crystal; space group; functional; result
AgTi4S8; F-43m; DFT (r2SCAN); "plasma energy ħω_p 1.74 eV; Fermi velocity vF (rms) 2.18 ×10⁵ m/s; resistivity–mean free path product (ρλ) 37.1 ×10⁻¹⁶ Ω m²"
NpF5; I4/m; r2SCAN+rVV10; cell volume per atom 14.9 Å³/atom
AcScO₃; #74; r2SCAN shifted to the HSE06 gap; "direct absorption edge (α = 1 μm⁻¹) 6.00 eV; calculated absorption edge offset above Eg 0.28 eV; direct absorption edge (α = 10 μm⁻¹) 6.30 eV; optical absorption coefficient for vertical transitions at a wavelength of 589 nm 0.00 per μm; theoretical maximum power conversion efficiency of a 0.5 μm thick solar cell from direct absorption 0.0 %"
Sc4FeAg; C2/c; DFT (r2SCAN); calculated band gap 0.00 eV
LiPbPuBr₆; #163; r2SCAN+rVV10; "splitting between the top valence band and the next same-spin band 0.00 eV; energy separation between the spin-up and spin-down valence-band maxima 1.15 eV"
MnSb₄S₇; #12; hybrid DFT (HSE06); calculated band gap 1.16 eV
CsTaNiS₃; #11; hybrid DFT (HSE06); calculated band-gap energy (incl. SOC) 0.00 eV
K₄AuBr₃; #65; r2SCAN+rVV10; "shortest K–Br distance 3.26 angstrom; shortest K–Au distance 3.29 angstrom"
lishizhenite (ZnFe₂(SO₄)₄·14H₂O); -; hybrid DFT (HSE06); calculated lowest direct bandgap 3.76 eV
VFe₄Pt; #216; DFT (r2SCAN); "R at λ = 450 nm 55 %; R at λ = 550 nm 59 %; R at λ = 633 nm 57 %; R at λ = 650 nm 58 %"
Li₃LaAs₂; #164; DFT (r2SCAN); "shear elastic modulus 42.3 GPa; Young's modulus 100 GPa; Poisson ratio 0.19; density 4.45 g/cm3; hydrostatic bulk modulus 53.8 GPa; elastic anisotropy (universal index) 0.93"
BaThBr₆; #51; r2SCAN+rVV10; "bulk-to-shear modulus ratio 2.57; longitudinal sound velocity 2.83 km s⁻¹; shear wave velocity 1.43 km s⁻¹; average sound velocity 1.61 km s⁻¹; Debye temp. 152 K; κL,min 0.32 W/m-K"
MgSn₃Cl₈; #21; r2SCAN+rVV10; electron band mass 0.41 m_0
EuSi₆; #63; DFT (r2SCAN); "nearest-neighbour spacing d(Si–Si) 2.36 angstrom; shortest Eu–Si distance 3.12 angstrom"
CuP; Cmcm; DFT (r2SCAN); "R at λ = 450 nm 39 %; R at λ = 550 nm 36 %; R at λ = 633 nm 33 %; R at λ = 650 nm 33 %"
MnFe₃Sb₂(PO₄)₆; #1; r2SCAN+U; "elastic stiffness C45 -3.7 GPa; elastic stiffness C46 3.4 GPa; elastic stiffness C56 3.8 GPa"